First-principles data

compound, symmetry, system, functional, remark, result
"HfO2:In (Pca2₁, 12.5% cation-site substitution, 3.12% of O sites vacant for charge balance)", -, "fully relaxed (zero stress), one Hf28In4O62 SQS realization, single ferroelectric domain, Voigt axes 1 ∥ long lattice vector and 3 ∥ P counted from fluorite", GGA-PBEsol, not checked against measurements, piezoelectric stress constant e33 -1.14 C/m2; piezoelectric stress constant e31 -1.36 C/m2; piezoelectric stress constant e32 -1.09 C/m2; piezoelectric stress constant e15 -0.13 C/m2; piezoelectric stress constant e24 0.60 C/m2
"one Co atom adsorbed on bare NiSi(010) (Pnma, b < a and b < c)", -, -, transition-state theory on rev-vdW-DF2 with r²SCAN+rVV10's prefactor, "the same calculation in r2SCAN+rVV10 missed its lab check on barriers; functionals disagree on its spin; the thin slab distorts; the surface is metastable, as it has a lower form; the prefactor is assumed, and may be tenfold off", hopping rate per path in the second easiest direction at 25 °C 1.4e-28 s⁻¹; hopping rate per path in the second easiest direction at 100 °C 2.2e-20 s⁻¹; hopping rate per path in the second easiest direction at 250 °C 4.8e-11 s⁻¹; hopping rate per path in the second easiest direction at 400 °C 7.2e-06 s⁻¹
InGaZnO4 (amorphous), -, "Zn atom (bonded to 4 O and 1 H; to 4 O without the defect; 1.79 Å from the defect) at interstitial H (charge -1; as H on metal; nearest metals Zn at 1.7 Å, Zn at 1.8 Å, In at 2.2 Å, Zn at 2.5 Å and In at 3.2 Å)", LAK on r²SCAN geometries, such values missed their lab check; a learned potential made the glass; usually not the lowest form at this charge, C_Q(⁶⁷Zn) 12.2 MHz
diamond cubic Si, Fd-3m, "Au on Si's site next to interstitial H, charge 0, spin 1, about Cs symmetry, nucleus: Si with 4 Si at 2.35 to 2.36 Å, 3.77 Å from the atom with the most spin, mean of 2 alike", HSE06 hybrid DFT, the ground state is unsure; the isotropic part lacks core polarization, isotropic ²⁹Si hyperfine parameter A_iso -9.71 MHz; axial component b of the ²⁹Si hyperfine tensor (A∥ = a + 2b) -2.27 MHz
elementary step WOF2* + * → WF2* + O* on tetragonal WSi2(112) with Si termination, -, -, RPBE//rev-vdW-DF2, -, reaction barrier measured from the adsorbed reactant 0.77 eV; transition-state energy referenced to the vapor-phase reactant -1.61 eV
amorphous indium gallium zinc oxide with an atomic ratio of In:Ga:Zn = 1:3:2, -, "O atom (bonded to 1 Ga and 3 Zn; 3.01 Å from the defect) at an O vacancy holding one H (charge -1; as H on metal; the missing O was bonded to 1 In, 1 Ga and 1 Zn; nearest metals Zn at 1.5 Å, Ga at 1.6 Å, In at 2.4 Å, Ga at 3.1 Å and Zn at 3.3 Å)", r2SCAN meta-GGA, "not checked against measurements; a learned potential made the glass; the structure isn't a minimum in HSE06; metals trap two of the electrons, and in HSE06 such forms are almost never as stable as charge +1; without the cell's charged background, about 0.2 eV higher per unit of positive charge; with the core hole its sign may differ", "initial-state O 1s core-level shift (CLS) from the mean O binding energy in the defect-free film 0.00 eV; O 1s BE shift (initial state only, same atom, defective minus pristine) -0.14 eV"
"P21/c ZrO2 with 6.25% of the cations replaced by Sr, charge-balanced by O vacancies at 3.12% site concentration", -, "relaxed lattice parameters and positions (zero stress), one Zr30Sr2O62 SQS, no configurational averaging", r²SCAN+rVV10, -, angle between the a and c axes of the monoclinic cell (β) 98.4 deg; cell volume normalized per cation site 35.65 Å^3
the aqueous cleavage of the Si-N bond of Si(NH2)(OH)2-NH2 (a cluster model of silicon nitride) by water, -, "3 further explicit waters, in pure water, a second alternative to the lowest path found, associative path", ωB97M-V/SMD//B3LYP-D4, this method missed its lab check; ωB97M-V's Si-N barriers are far below those from measured etch rates, largest free energy barrier at 25 °C measured from the reactants or any preceding minimum 61.7 kJ/mol
"freestanding HfO2 membrane with (-111) faces and 6 cation layers, derived from the monoclinic P21/c polymorph", -, "2×1 cell, bare, doped with 2 Al for Hf and 1 O vacancy per 87 Å² cell, dopants in the outermost cation layer", LDA on r²SCAN+rVV10 geometries, the same calculation in r2SCAN+rVV10 missed its lab check, dopant site energy relative to the mid-film position (negative = more stable) -0.970 eV per Al
"decomposition SiH2F* → SiH2* + F* over Si-terminated PtSi(011), indexed with b < a < c", -, -, r²SCAN+rVV10//rev-vdW-DF2, not checked against measurements, ΔrE for separately adsorbed species -0.50 eV
zinc blende GaN with Mg on 25% of the cation sites and Si on 25% of the cation sites, -, "stress-free, one quasi-random Ga24Mg12Si12N48 cell", r²SCAN+rVV10, -, effective CN of N 3.5; mean bond length around N 1.886 Å
interstitial H near the interface in model 2 of a-SiO2 on a-InGaZnO4, -, "0.8 Å from interface 2 in a-InGaZnO4, bonded to 1 O for q = +1 and to 1 Ga + 1 In for q = -1", HSE06 hybrid DFT, one site in one model, "net spin polarization N↑ − N↓ in charge state +1 0.00 μ_B; nearest-neighbour distance of the H atom (H–O), q = +1 0.965 Å; intrinsic atomic orbital (IAO) partial charge of H in charge state +1 0.40 e"
titanium diboride (TiB2), P6/mmm, "O_i migration, along the fastest axis, parallel to the (001) plane, H2O and H2 partial pressures of 1 bar each, dilute-solution approximation, compound formation neglected", r²SCAN + harmonic transition-state theory, not checked against measurements, common logarithm of the permeability coefficient in atoms per metre per second at 100 °C -55.0; common logarithm of the permeability coefficient in atoms per metre per second at 400 °C -21.6; common logarithm of the permeability coefficient in atoms per metre per second at 800 °C -6.0
"Zn and Hf co-doped wurtzite AlN (4.17% and 4.17% of cation sites, respectively)", -, "relaxed lattice parameters and positions (zero stress), one Al44Zn2Hf2N48 SQS, no configurational averaging", HSE06 hybrid DFT, the same calculation in r2SCAN+rVV10 missed its lab check, electromechanical coupling coefficient k_t² 8.4 %
bare Mo(110) surface, -, "reaction InMe3 → InMe2* + Me* (InMe3 = trimethylindium) at a full inhibitor layer of (dimethylamino)trimethylsilane (bound by SiMe3(NMe2) → SiC5H14N* + ½ H2; 2.0 per nm²), 1.54 nm² slab cell, gas phase at 10 Pa", transition-state theory on r²SCAN+rVV10, "not checked against measurements; from a constrained structure, not a true saddle; other bonds change too; the inhibitors move aside, over an unknown barrier; the top may be a constrained point on the way into the layer; with estimated vibrations", "common logarithm of the net per-site reaction rate in s⁻¹ at 150 °C, competition from other reactions ignored -2.6; common logarithm of the net per-site reaction rate in s⁻¹ at 250 °C, competition from other reactions ignored -2.4; common logarithm of the net per-site reaction rate in s⁻¹ at 350 °C, competition from other reactions ignored -2.2"
9R Li, R-3m, -, r²SCAN + spin-orbit coupling, not checked against measurements, Fermi surface area (both spin channels included) 31.2 Å⁻²; ⟨vF⟩ 9.16 ×10⁵ m/s; N(EF) 0.472 states/(eV atom)
one Y atom on free-standing monolayer 1T-PtSe2 with one Pt vacancy, -, -, r²SCAN+rVV10, this method missed its lab check; the atom pulls one of the sheet's from its place; a much deeper state that heals the lattice may be missing; a lower state that displaces an atom of the sheet isn't counted, E_sheet + E_free atom − E_sheet+atom at the most stable site 9.32 eV; ΔE at the most stable site vs. bulk Y -4.99 eV; ΔE_min (ref. adatom on pristine sheet) -4.74 eV
amorphous In-Ga-Zn oxide (In:Ga:Zn = 1:2:1), -, "O atom (bonded to 1 In, 1 Ga and 2 Zn; 3.45 Å from the defect) at interstitial H (charge +1; as a hydroxyl; nearest metals Ga at 2.5 Å, In at 2.7 Å, Zn at 2.7 Å, In at 2.9 Å and Ga at 2.9 Å)", LAK on r²SCAN geometries, such values missed their lab check; a learned potential made the glass, electric quadrupole coupling constant C_Q of the O-17 nucleus 2.12 MHz
"Hf0.5Zr0.5O2:Ba (Pca2₁, 3.12% cation-site substitution, 1.56% of O sites vacant for charge balance)", -, "ε_biax = +1%, (111) film, one Zr16Hf15BaO63 SQS, monodomain, axes: 1 long, 3 along P (P = 0 in fluorite)", r²SCAN+rVV10, not checked against measurements, piezoelectric stress constant e33 -1.42 C/m2; piezoelectric stress constant e31 -1.89 C/m2; piezoelectric stress constant e32 -1.81 C/m2; piezoelectric stress constant e15 -0.33 C/m2; piezoelectric stress constant e24 0.59 C/m2
carbon (C), Fd-3m, manganese interstitial, r²SCAN with HSE06 band edges, a lower state may be missing, "ZPL energy for electron capture by the +1 charge state 3.38 eV; lattice reorganization energy λ (e⁻ capture, initial q = +1) 0.40 eV; average phonon energy ⟨ħω⟩ for electron trapping at a defect of charge +1 52 meV; lower limit of the Huang-Rhys parameter for electron capture at q = +1 7.7; classical activation energy for non-radiative electron capture by a centre of charge +1 5.60 eV; emission FWHM at 300 K for electron capture in charge state +1 0.39 eV"
ditungsten nitride (W2N), I41/amd, substitutional tantalum impurity at the tungsten site, RPBE on r²SCAN geometries, not checked against measurements; the host's order may not be its lowest, solution energy of Ta relative to bulk Ta and bulk W -1.42 eV
gaseous SbOCl, -, name: chlorooxoantimony, PBE0-D3(BJ)//ωB97X-D3(BJ), not checked against measurements, vertical IP 10.17 eV; adiabatic IE 9.83 eV; vertical electron affinity 1.75 eV; adiabatic EA 1.98 eV; vertical detachment energy of the anion 2.12 eV
gaseous GaMe(nBu), -, name: butyl(methyl)gallium, binary-encounter-Bethe (BEB) theory on Hartree-Fock orbitals with an ωB97M-V threshold, not checked against measurements, total electron impact ionisation cross-section at 8 eV 0.284 Å²; total electron impact ionisation cross-section at 10 eV 0.716 Å²; total electron impact ionisation cross-section at 12 eV 1.29 Å²; total electron impact ionisation cross-section at 15 eV 2.75 Å²; total electron impact ionisation cross-section at 20 eV 6.50 Å²; total electron impact ionisation cross-section at 30 eV 11.8 Å²
a-In-Ga-Zn-O (In:Ga:Zn = 5:1:6) containing an H_i defect, -, "sample-averaged, EF = CBM, ½H2 reference", HSE06 hybrid DFT, "a learned potential made the glass; the activation energy is too high, to judge by measurements", "formation plus migration energy for long-range diffusion, from the lowest-energy site, charge state +1 -0.03 eV"